Computed values

[DD-PBE0] one added water molecule (whole or as two hydroxyls) in amorphous In-Zn oxide (In:Zn = 1:2), at a site beside a void where it rests at charge 0 as two hydroxyls, with O bonded to Zn at 1.96 Å, Zn at 1.99 Å, In at 2.21 Å, and O bonded to Zn at 1.95 Å, Zn at 2.11 Å, Fermi level at the conduction band minimum, against water vapour (remark: a learned potential made the glass; not checked against measurements, and a related check on crystals missed; without dispersion; one site in one model): E^f (q = 0) = -0.68 eV
[rev-vdW-DF2] BHOC(CH3)(CHC(CH3)(O))/Mo(321) (remark: this method missed its lab check): ΔE_form (ref. BH3(g), H2O(g), CH4(g), H2(g)) = 0.17 eV
[optB88-vdW//rev-vdW-DF2] atomic N adsorbed on Ru/Si-terminated CsCl-type RuSi(110) (remark: the same calculation in rev-vdW-DF2 missed its lab check): formation energy relative to NH3(g) and H2(g) = 0.68 eV
[rev-vdW-DF2] CH2C(CH2)NH2 adsorbed on Ni-terminated δ-Ni2Si(100) (axes b < a < c) (remark: this method missed its lab check): formation energy taking CH4(g), NH3(g) and H2(g) as reference states = 1.87 eV
[r²SCAN+rVV10//rev-vdW-DF2] NH2 adsorbate on the mixed molybdenum/nitrogen termination of beta-Mo2N(001) (remark: the same calculation in rev-vdW-DF2 missed its lab check): formation energy relative to NH3(g) and H2(g) = -1.12 eV
[HSE06] interstitial H in amorphous In-Zn oxide (In:Zn = 1:3), mean over 3 sites with 3 Zn around the site, Fermi level at the conduction band minimum, against ½H2 (remark: a learned potential made the glass; not checked against measurements; some of its traps are shallow in r2SCAN, and may ionise in a larger cell): q = -1 formation energy (hydride-only data for q = -1) = 1.46 eV
[r²SCAN+rVV10//rev-vdW-DF2] CCN/Ir(211) (remark: the same calculation in rev-vdW-DF2 missed its lab check): formation energy taking CH4(g), NH3(g) and H2(g) as reference states = 3.74 eV
[r²SCAN] interstitial O in amorphous In-Zn oxide (In:Zn = 1:5), at a site where it rests at charge 0 as a peroxide ion, with O bonded to In at 2.19 Å, Zn at 2.32 Å, and O bonded to Zn at 1.99 Å, Zn at 2.02 Å, In at 2.34 Å, Fermi level at the conduction band minimum, against ½O2 (remark: a learned potential made the glass; not checked against measurements, and a related check on crystals missed; a single hole may be bound too weakly; one site in one model): E^f (q = -1) = -0.45 eV
[HSE06] C_i near the SiO2/4H-SiC interface, polar (0001) and (000-1) faces, 6.1 Å into the 4H-SiC from interface 2, the C face, (000-1), of 4H-SiC against SiO2, bonded to 1 C + 2 Si at charge +2, bonded to 4 Si at charge -2, Fermi level at the VBM of 4H-SiC, against graphite (remark: one site in one model; the defect moves or rebonds away from this site; not checked against measurements): defect formation energy E_f for q = -2 = 11.69 eV
[HSE06] an O vacancy near the interface of SiO2 on Si(111), 1.0 Å into the amorphous SiO2 from interface 2, at a site bonded to 2 Si, Fermi level at the VBM of Si, against O2 molecules (remark: one site in one model; not checked against measurements): defect formation energy E_f for q = +1 = 6.95 eV, defect formation energy E_f for q = 0 = 4.81 eV
[optB88-vdW//rev-vdW-DF2] adsorbed CHOH on the Si-terminated (011) surface of MnP-type RhSi (axis convention b < a < c) (remark: the same calculation in rev-vdW-DF2 missed its lab check): formation energy taking CH4(g), H2O(g) and H2(g) as reference states = 1.51 eV
[r²SCAN+rVV10//rev-vdW-DF2] CH3O/Ru(0001) with 1.3 EtCp nm⁻² preadsorbed, slab cell with a surface area of 1.59 nm² (remark: the same calculation in rev-vdW-DF2 missed its lab check on clean surfaces): formation energy taking CH4(g), H2O(g) and H2(g) as reference states = 0.45 eV